diamond cubic elemental silicon, O interstitial, charge 0, C2 symmetry, local vibrational mode: the 2nd highest of 2, mostly of atoms other than the defect's O by HSE06 at r2SCAN's lattice => harmonic wavenumber for a supercell of 64 lattice sites with single-k-point sampling 634 cm-1